First-principles data

Task: estimate the GW (G0W0 from r2SCAN) result for Ga substituting for B in Tl3BO3 (P63/m) (1 in 4).
Answer: calculated widest gap near the Fermi level 1.807 eV and calculated gap between filled and empty levels 1.807 eV

Q: What does MS0 give for a neutral rhodium antisite on the ruthenium site in RuRh3 (#139) (calculated in a cell of 32 atoms)?
A: The density of states within about 0.4 eV of the Fermi level is 1.113 states/eV per atom.

Q: What does DFT (LDA) give for a 2D sheet of Si2Te2I (#2) (layer count 2)?
A: The ionization energy is 5.08 eV.

Q: What does DFT-PBEsol give for N substituting for Se in Ga3AlSeTe5 (Cm) (1 in 5)?
A: The calculated widest gap near the Fermi level is 0.608 eV and the calculated gap between filled and empty levels is 0.000 eV.

Q: What does hybrid DFT (HSE06) give for tin-site sodium in Sn6SiO8 (#119) (1 out of 12) (remark: doubtful: it includes the strain energy of another functional's geometry)?
A: The substitution energy is -0.14 eV.

Q: What does DFT-PBEsol give for the (100) In3P2As surface (#5) (6.3 Å thin film)?
A: The electron affinity is 4.57 eV.

Q: What does r2SCAN+D3(BJ)-ATM give for the (11-20) surface of KLuO2 (R-3m) (6.7 Å film)?
A: The surface energy is 1.37 J/m2.

Q: What does MS1 give for a neutral Lu vacancy in YLuO3 (R3c) (30-atom cell)?
A: The net spin moment of the cell is 3 μB and the largest spin moment on one atom is 0.652 μB.